Computed values

Crystal	Symmetry	Case	Functional	Remark	Result
amorphous In-Ga-Zn-O (In:Ga:Zn = 1:3:2)	-	Ga atom (bonded to 4 O; 3.16 Å from the defect) at an O vacancy holding one H (charge -1; as H on metal; the missing O was bonded to 2 Ga and 1 Zn; nearest metals Ga at 1.6 Å, Zn at 1.7 Å, Ga at 1.9 Å, Ga at 2.9 Å and Zn at 3.4 Å)	r²SCAN	such values missed their lab check; a learned potential made the glass; it may ionize in a larger cell; metals trap two of the electrons, and in HSE06 such forms are almost never as stable as charge +1	quadrupole coupling C_Q of ⁷¹Ga 8.5 MHz; field-gradient asymmetry η 0.41
Pca2_1 ZrO$_{2}$ (001) slab in vacuum (6 cation layers)	-	polar axis along c, 1×2 supercell (53 Å²) with 2 OH⁻ adsorbed on the positive surface and 2 H⁺ on the negative surface, 2 In substituting for Zr and 1 oxygen vacancy, dopants in the outermost cation layer of the positive polar surface	one-shot HSE06 on r²SCAN+rVV10 orbitals and geometries	not checked against measurements; includes a lasting rearrangement of the host	solution energy (taking up bixbyite In2O3 and giving off monoclinic ZrO2) 0.044 eV per In
zinc-blende AlAs	-	rhenium substitutional on aluminum	DD-RSH-CAM	-	zero phonon line (electron capture at charge +1) 1.44 eV; relaxation energy (electron capture at charge +1) 0.11 eV; emission peak if radiative (electron capture at charge +1) 1.34 eV; emission width at 300 K (electron capture at charge +1) 0.17 eV
amorphous indium-gallium oxide (1:5 In:Ga)	-	O atom (bonded to 3 Ga; to 2 Ga without the defect; 3.30 Å from the defect) at interstitial H (charge -1; as a hydroxyl; nearest metals Ga at 2.3 Å, Ga at 2.5 Å, Ga at 2.6 Å, Ga at 2.7 Å and Ga at 2.9 Å)	r²SCAN	such values missed their lab check; a learned potential made the glass; metals trap two of the electrons, and in HSE06 such forms are almost never as stable as charge +1; includes a lasting rearrangement of the glass	quadrupole coupling C_Q of ¹⁷O 4.61 MHz; field-gradient asymmetry η 0.73
Mo3Al	Pm-3n	Co migration by the vacancy mechanism, on Mo's site, paired with a vacancy of Mo, rich limits set by the pure elements or spontaneous vacancies, ignoring other compounds	r²SCAN	this method missed its lab check; an upper bound; diffusion in real samples may be far faster	activation energy of diffusion with equilibrium vacancies (Mo-rich) 6.02 eV; activation energy of diffusion with equilibrium vacancies (Al-rich) 5.68 eV
amorphous gallium-zinc oxide (1:5 Ga:Zn)	-	Ga atom (with a share of the trapped electrons; neighbours O at 1.89, 1.90 and 1.90 Å; nearest metal Zn at 2.42 Å; 1.62 Å from the defect) at an O vacancy (charge 0; the missing O was bonded to 1 Ga and 3 Zn; nearest metals Zn at 1.6 Å, Ga at 1.6 Å, Zn at 2.4 Å, Zn at 2.4 Å and Ga at 3.2 Å)	r²SCAN ΔSCF	not checked against measurements; a learned potential made the glass	core-level Ga 2p binding-energy shift (relative to its element's mean in the defect-free film) -0.33 eV
SiBr$_{4}$/monoclinic HfO$_{2}$(-111) adsorption system, bare surface	-	adsorbed as the whole molecule, 0.76 per square nanometre	r²SCAN+rVV10	at best metastable, as a reacted form is lower in r2SCAN+rVV10; a bond of the surface opens	deformation energy of the surface 1.37 eV; deformation energy of the adsorbate 1.94 eV; interaction energy of the deformed adsorbate and surface -4.66 eV; nonlocal dispersion term of the adsorption energy -0.59 eV; zero-point energy change on adsorption 0.02 eV; highest harmonic wavenumber of the adsorbate 710 cm-1
wurtzite ZnO	P6$_{3}$mc	sulfur substitutional on oxygen, charge 0, C3v symmetry, atom: the defect's S, with 4 Zn as neighbours	r²SCAN	-	on-site force constant (stiffest axis, with all other atoms held) 13.4 eV/Å²; on-site force constant (middle axis, with all other atoms held) 13.4 eV/Å²; on-site force constant (softest axis, with all other atoms held) 13.2 eV/Å²
bare hexagonal La2O3(0001)	-	F atom (bonded to 3 La of the surface; F-surface La 2.38 to 2.55 Å) of reacted NF3 (split into NO (with O from the slab, on La and O) and 3 × F (on La)), coverage 0.83 per nm²	HSE06 ΔSCF on r²SCAN+rVV10 geometries	not checked against measurements; other products may be lower; a little less sure, as it converged slowly	core-level F 1s binding-energy shift (relative to F bonded to N in gaseous NF3) -5.73 eV
monoclinic-phase HfO$_{2}$(010) between two Pt(111) electrodes	-	Pt atom (bonded to 1 H at 1.76 Å and 9 Pt at 2.73 to 2.86 Å; bonded to the added H; 2.0 Å into the electrode from the electrode's outer plane) at interstitial H (3.8 Å into the electrode from the electrode's outer plane) in a stack	LAK ΔSCF on r²SCAN geometries	atoms' shifts narrowly missed their lab check; one small model of the interface; a lower structure may be missing	core-level Pt 4f binding-energy shift (relative to the same atom without the defect) 0.13 eV
anatase TiO$_{2}$	-	yttrium substitutional on titanium paired with a nitrogen substitutional on oxygen, charge +1, spin 1/2, about Cs symmetry, nucleus: N with 1 O at 1.34 Å, 2 Ti at 1.98 to 2.13 Å and 1 Y at 2.42 Å, part of the defect and with the most spin	HSE06	the sign means little, as η is near 1	quadrupole coupling eQVzz/h of ¹⁴N -4.56 MHz; field-gradient asymmetry η 0.92
ZnTe	F-43m	Si on Te's site, charge -2, no free-carrier scattering, 1e20 defects/cm³	PBEsol (partly with r²SCAN force constants) + T-matrix and Boltzmann transport	the same calculation in r2SCAN missed its lab check on dopants that give free carriers; the defect's scattering is probably a little low; the change in the bonds probably reaches beyond the atoms calculated	lattice thermal conductivity at 200 K 22.9 W/(m K); lattice thermal conductivity at 400 K 11.8 W/(m K); lattice thermal conductivity at 600 K 7.38 W/(m K)